According to ωB97M-V/SMD//B3LYP-D4, the second intermediate in the aqueous cleavage of the Si-O bond of SiF3-OB(OH)3⁻ (a cluster model of borosilicate glass) by HF2⁻ (3 further explicit waters, etchant at 1 mol/L, associative path; at this point: adduct) (remark: continuum solvation is poor at so high a charge) has a Si–O(leaving group) Wiberg bond index of 0.45, an IAO atomic charge at the Si centre of 1.98 e and a charge of the departing O atom in the intrinsic atomic orbital basis of -0.74 e.

According to ωB97M-V/SMD//B3LYP-D4, the first intermediate in the aqueous cleavage of the Si-O bond of Si(OH)2-O in the ring Si(OH)2O(SiH2O)2 (a cluster model of strained SiO2) by HF with H3O⁺ (3 further explicit waters, etchant at 1 mol/L, its parts already together, associative path; at this point: adduct) has a Si–O(leaving group) Wiberg bond index of 0.51, an IAO atomic charge at the Si centre of 1.92 e, a charge of the departing O atom in the intrinsic atomic orbital basis of -1.00 e and a Wiberg index of the Si–F bond just formed of 0.50.

At the ωB97M-V/SMD//B3LYP-D4 level, the intermediate in the aqueous cleavage of the Si-O bond of SiH-O at a corner of the cage Si4O6, whose other corners bear H (a cluster model of hydrogen silsesquioxane) by acid hydrolysis with H3O⁺ (3 further explicit waters, etchant at 1 mol/L, associative path; at this point: adduct) shows a Si–O(leaving group) Wiberg bond index of 0.52, an IAO atomic charge at the Si centre of 1.59 e and a charge of the departing O atom in the intrinsic atomic orbital basis of -0.99 e.

At the ωB97M-V/SMD//B3LYP-D4 level, the third transition state in the aqueous cleavage of the Si-O bond of Si(CH2Cl)(OH)2-OSiH3 (a cluster model of a low-k film or a silane's monolayer) by HF with H3O⁺ (3 further explicit waters, etchant at 1 mol/L, its parts already together, associative path; at this point: H transfer) shows a Si–O(leaving group) Wiberg bond index of 0.37, an IAO atomic charge at the Si centre of 1.84 e and a charge of the departing O atom in the intrinsic atomic orbital basis of -0.85 e.

At the ωB97M-V/SMD//B3LYP-D4 level, the first transition state in the aqueous cleavage of the Si-O bond of SiH(SiH3)2-OH (a cluster model of silicon) by HF (3 further explicit waters, etchant at 1 mol/L, associative path; at this point: Si-F forms and 2 H transfers) shows a Si–O(leaving group) Wiberg bond index of 0.56, an IAO atomic charge at the Si centre of 0.71 e, a charge of the departing O atom in the intrinsic atomic orbital basis of -0.91 e and a bond order (Wiberg) of the nascent Si–F bond of 0.25.

At the ωB97M-V/SMD//B3LYP-D4 level, the second intermediate in the aqueous cleavage of the Si-O bond of Si(OH)F2-OSiH3 (a cluster model of SiO2) by H2F3⁻ (3 further explicit waters, etchant at 1 mol/L, associative path; at this point: adduct) shows a Si–O(leaving group) Wiberg bond index of 0.68, an IAO atomic charge at the Si centre of 2.02 e and a charge of the departing O atom in the intrinsic atomic orbital basis of -1.02 e.

At the ωB97M-V/SMD//B3LYP-D4 level, the first transition state in the aqueous cleavage of the Si-O bond of Si(OSiH3)2(OH)-OSiH3 (a cluster model of SiO2) by OH⁻ with N(CH3)4⁺ (3 further explicit waters, etchant at 1 mol/L, its parts already together, associative path; at this point: Si-O forms and H transfer) shows a Si–O(leaving group) Wiberg bond index of 0.65, an IAO atomic charge at the Si centre of 1.88 e, a charge of the departing O atom in the intrinsic atomic orbital basis of -1.02 e and a bond order (Wiberg) of the nascent Si–O bond of 0.19.

According to ωB97M-V/SMD//B3LYP-D4, the first transition state in the aqueous cleavage of the Si-O bond of Si(OH)3-OSn(OH)3 (a cluster model of a silicate of Sn) by water (helped by H3PO4) (3 further explicit waters, etchant at 1 mol/L, associative path; at this point: Si-O forms) has a Si–O(leaving group) Wiberg bond index of 0.74, an IAO atomic charge at the Si centre of 1.88 e, a charge of the departing O atom in the intrinsic atomic orbital basis of -1.01 e and a bond order (Wiberg) of the nascent Si–O bond of 0.24.

At the ωB97M-V/SMD//B3LYP-D4 level, the second transition state in the aqueous cleavage of the Si-O bond of SiH-O at a corner of the cage Si4O6, whose other corners bear H (a cluster model of hydrogen silsesquioxane) by H3PO4 (3 further explicit waters, etchant at 1 mol/L, associative path; at this point: Si-O breaks and 2 H transfers) shows a Si–O(leaving group) Wiberg bond index of 0.44, an IAO atomic charge at the Si centre of 1.58 e and a charge of the departing O atom in the intrinsic atomic orbital basis of -1.00 e.

At the ωB97M-V/SMD//B3LYP-D4 level, the second transition state in the aqueous cleavage of the Si-O bond of Si(OH)3-OH by NH2OH (by its O) (3 further explicit waters, etchant at 1 mol/L, associative path; at this point: H transfer) shows a Si–O(leaving group) Wiberg bond index of 0.45, an IAO atomic charge at the Si centre of 1.88 e and a charge of the departing O atom in the intrinsic atomic orbital basis of -0.80 e.

According to ωB97M-V/SMD//B3LYP-D4, the second transition state in the aqueous cleavage of the Si-O bond of Si(CH3)3-OSiH3 (a cluster model of a low-k organosilicate) by HF (3 further explicit waters, etchant at 1 mol/L, associative path; at this point: Si-O breaks and 2 H transfers) has a Si–O(leaving group) Wiberg bond index of 0.42, an IAO atomic charge at the Si centre of 1.54 e and a charge of the departing O atom in the intrinsic atomic orbital basis of -1.00 e.

According to ωB97M-V/SMD//B3LYP-D4, the first transition state in the aqueous cleavage of the Si-O bond of Si(OSi(OH)3)F2-OSi(OH)3 (a cluster model of SiO2) by water (3 further explicit waters, in pure water, associative path; at this point: Si-O forms) has a Si–O(leaving group) Wiberg bond index of 0.73, an IAO atomic charge at the Si centre of 2.03 e, a charge of the departing O atom in the intrinsic atomic orbital basis of -1.02 e and a bond order (Wiberg) of the nascent Si–O bond of 0.22.

At the ωB97M-V/SMD//B3LYP-D4 level, the second transition state in the aqueous cleavage of the Si-O bond of SiF3-OSiH3 (a cluster model of SiO2) by HO2⁻ (keeping its O-O bond) (3 further explicit waters, etchant at 1 mol/L, associative path; at this point: Si-O forms) shows a Si–O(leaving group) Wiberg bond index of 0.64, an IAO atomic charge at the Si centre of 1.99 e, a charge of the departing O atom in the intrinsic atomic orbital basis of -1.02 e and a bond order (Wiberg) of the nascent Si–O bond of 0.06.

According to ωB97M-V/SMD//B3LYP-D4, the first intermediate in the aqueous cleavage of the Si-O bond of Si(NHSiH3)(OSiH3)(OH)-OSiH3 (a cluster model of silicon oxynitride) by acid hydrolysis with H3O⁺ (3 further explicit waters, etchant at 1 mol/L, associative path; at this point: adduct) has a Si–O(leaving group) Wiberg bond index of 0.70, an IAO atomic charge at the Si centre of 1.86 e and a charge of the departing O atom in the intrinsic atomic orbital basis of -1.01 e.

According to ωB97M-V/SMD//B3LYP-D4, the third transition state in the aqueous cleavage of the Si-O bond of SiF-O at a corner of the cage Si4O6, whose other corners bear H (a cluster model of SiO2) by water (3 further explicit waters, in pure water, associative path; at this point: Si-O breaks and H transfer) has a Si–O(leaving group) Wiberg bond index of 0.34, an IAO atomic charge at the Si centre of 1.92 e and a charge of the departing O atom in the intrinsic atomic orbital basis of -0.94 e.

According to ωB97M-V/SMD//B3LYP-D4, the fourth transition state in the aqueous cleavage of the Si-O bond of SiF3-OGe(OH)3 (a cluster model of SiGe's oxide) by F⁻ (3 further explicit waters, etchant at 1 mol/L, associative path; at this point: Si-O breaks) has a Si–O(leaving group) Wiberg bond index of 0.11, an IAO atomic charge at the Si centre of 2.02 e and a charge of the departing O atom in the intrinsic atomic orbital basis of -0.85 e.

At the ωB97M-V/SMD//B3LYP-D4 level, the second transition state in the aqueous cleavage of the Si-O bond of SiH2(OH)-OSiH3 (a cluster model of hydrogen silsesquioxane) by water (3 further explicit waters, in pure water, associative path; at this point: Si-O breaks and H transfer) shows a Si–O(leaving group) Wiberg bond index of 0.39, an IAO atomic charge at the Si centre of 1.36 e and a charge of the departing O atom in the intrinsic atomic orbital basis of -0.92 e.

At the ωB97M-V/SMD//B3LYP-D4 level, the second transition state in the aqueous cleavage of the Si-O bond of Si(OSiH3)2F-OSiH3 (a cluster model of SiO2) by water (helped by ethylenediamine) (3 further explicit waters, etchant at 1 mol/L, associative path; at this point: H transfer) shows a Si–O(leaving group) Wiberg bond index of 0.47, an IAO atomic charge at the Si centre of 1.87 e and a charge of the departing O atom in the intrinsic atomic orbital basis of -1.01 e.

At the ωB97M-V/SMD//B3LYP-D4 level, the second transition state in the aqueous cleavage of the Si-O bond of Si(CH3)2(OH)-OH (a cluster model of a low-k organosilicate) by HF2⁻ (3 further explicit waters, etchant at 1 mol/L, associative path; at this point: Si-O breaks) shows a Si–O(leaving group) Wiberg bond index of 0.20, an IAO atomic charge at the Si centre of 1.74 e and a charge of the departing O atom in the intrinsic atomic orbital basis of -0.78 e.

According to ωB97M-V/SMD//B3LYP-D4, the second transition state in the aqueous cleavage of the Si-O bond of SiH(OH)2-OSiH3 (a cluster model of hydrogen silsesquioxane) by HF2⁻ (3 further explicit waters, etchant at 1 mol/L, associative path; at this point: Si-O breaks and H transfer) has a Si–O(leaving group) Wiberg bond index of 0.37, an IAO atomic charge at the Si centre of 1.67 e and a charge of the departing O atom in the intrinsic atomic orbital basis of -0.94 e.

At the ωB97M-V/SMD//B3LYP-D4 level, the fourth transition state in the aqueous cleavage of the Si-O bond of SiF3-OSiH3 (a cluster model of SiO2) by H3PO4 (3 further explicit waters, etchant at 1 mol/L, associative path; at this point: Si-O breaks and H transfer) shows a Si–O(leaving group) Wiberg bond index of 0.05, an IAO atomic charge at the Si centre of 2.01 e and a charge of the departing O atom in the intrinsic atomic orbital basis of -0.91 e.

At the ωB97M-V/SMD//B3LYP-D4 level, the first transition state in the aqueous cleavage of the Si-O bond of Si(OSiH3)F2-OSiH3 (a cluster model of SiO2) by HF with H3PO4 (3 further explicit waters, etchant at 1 mol/L, its parts already together, associative path; at this point: Si-F forms) shows a Si–O(leaving group) Wiberg bond index of 0.72, an IAO atomic charge at the Si centre of 2.02 e, a charge of the departing O atom in the intrinsic atomic orbital basis of -1.01 e and a bond order (Wiberg) of the nascent Si–F bond of 0.18.

At the ωB97M-V/SMD//B3LYP-D4 level, the first transition state in the aqueous cleavage of the Si-O bond of Si(CH2SiH3)(OH)2-OSiH3 (a cluster model of a low-k film or a silane's monolayer) by HF2⁻ (3 further explicit waters, etchant at 1 mol/L, associative path; at this point: Si-F forms and H transfer) shows a Si–O(leaving group) Wiberg bond index of 0.72, an IAO atomic charge at the Si centre of 1.82 e, a charge of the departing O atom in the intrinsic atomic orbital basis of -1.01 e and a bond order (Wiberg) of the nascent Si–F bond of 0.15.

At the ωB97M-V/SMD//B3LYP-D4 level, the second saddle point along the reaction path for Si–O bond rupture by HCl in water-solvated Si(OH)₂F-OSi(OH)₃ (cluster model for SiO₂) (3 further explicit waters, etchant at 1 mol/L, its parts already together, associative path; at this point: Si-O breaks) shows a Si–O(leaving group) Wiberg bond index of 0.23, an IAO atomic charge at the Si centre of 1.81 e and a charge of the departing O atom in the intrinsic atomic orbital basis of -0.88 e.

At the ωB97M-V/SMD//B3LYP-D4 level, the third transition state in the aqueous cleavage of the Si-O bond of Si(NH2)3-OSiH3 (a cluster model of silicon oxynitride) by acid hydrolysis with H3O⁺ (3 further explicit waters, etchant at 1 mol/L, associative path; at this point: Si-O forms and 2 H transfers) shows a Si–O(leaving group) Wiberg bond index of 0.61, an IAO atomic charge at the Si centre of 1.76 e, a charge of the departing O atom in the intrinsic atomic orbital basis of -1.03 e and a bond order (Wiberg) of the nascent Si–O bond of 0.37.

According to ωB97M-V/SMD//B3LYP-D4, the fifth transition state in the aqueous cleavage of the Si-O bond of Si(OH)3-OSn(OH)3 (a cluster model of a silicate of Sn) by H3PO4 (3 further explicit waters, etchant at 1 mol/L, associative path; at this point: Si-O breaks) has a Si–O(leaving group) Wiberg bond index of 0.23, an IAO atomic charge at the Si centre of 1.90 e and a charge of the departing O atom in the intrinsic atomic orbital basis of -0.86 e.

At the ωB97M-V/SMD//B3LYP-D4 level, the second transition state in the aqueous cleavage of the Si-O bond of SiF3-OB(OH)3⁻ (a cluster model of borosilicate glass) by OH⁻ (3 further explicit waters, etchant at 1 mol/L, associative path; at this point: Si-O forms) (remark: continuum solvation is poor at so high a charge) shows a Si–O(leaving group) Wiberg bond index of 0.67, an IAO atomic charge at the Si centre of 1.94 e, a charge of the departing O atom in the intrinsic atomic orbital basis of -0.93 e and a bond order (Wiberg) of the nascent Si–O bond of 0.15.

According to ωB97M-V/SMD//B3LYP-D4, the second transition state in the aqueous cleavage of the Si-O bond of SiF2-O in the ring SiF2O(SiH2O) (a cluster model of strained SiO2) by HF2⁻ (3 further explicit waters, etchant at 1 mol/L, associative path; at this point: 2 H transfers) has a Si–O(leaving group) Wiberg bond index of 0.52, an IAO atomic charge at the Si centre of 1.96 e and a charge of the departing O atom in the intrinsic atomic orbital basis of -1.09 e.

According to ωB97M-V/SMD//B3LYP-D4, TS2 for H₃PO₄-assisted Si–O hydrolysis of Si(OSiH₃)F₂-OSiH₃ (SiO₂ cluster model) in water (3 further explicit waters, etchant at 1 mol/L, associative path; at this point: H transfer) has a Si–O(leaving group) Wiberg bond index of 0.70, an IAO atomic charge at the Si centre of 1.95 e and a charge of the departing O atom in the intrinsic atomic orbital basis of -1.02 e.

At the ωB97M-V/SMD//B3LYP-D4 level, the first intermediate in the aqueous cleavage of the Si-O bond of Si(OSiH3)(OH)2-OSiH3 (a cluster model of SiO2) by HF (3 further explicit waters, etchant at 1 mol/L, associative path; at this point: adduct) shows a Si–O(leaving group) Wiberg bond index of 0.66, an IAO atomic charge at the Si centre of 1.91 e, a charge of the departing O atom in the intrinsic atomic orbital basis of -1.01 e and a Wiberg index of the Si–F bond just formed of 0.48.

According to ωB97M-V/SMD//B3LYP-D4, the second transition state in the aqueous cleavage of the Si-O bond of Si(OH)-O at a bridgehead of the cage Si(OSiH2O)3SiH (a cluster model of SiO2) by HF with H3O⁺ (3 further explicit waters, etchant at 1 mol/L, its parts already together, associative path; at this point: Si-O breaks and H transfer) has a Si–O(leaving group) Wiberg bond index of 0.41, an IAO atomic charge at the Si centre of 1.91 e and a charge of the departing O atom in the intrinsic atomic orbital basis of -0.93 e.

At the ωB97M-V/SMD//B3LYP-D4 level, the second transition state in the aqueous cleavage of the Si-O bond of Si(OH)3-OB(OH)2 (a cluster model of borosilicate glass) by water (helped by H3PO4) (3 further explicit waters, etchant at 1 mol/L, associative path; at this point: 2 H transfers) shows a Si–O(leaving group) Wiberg bond index of 0.47, an IAO atomic charge at the Si centre of 1.87 e and a charge of the departing O atom in the intrinsic atomic orbital basis of -0.83 e.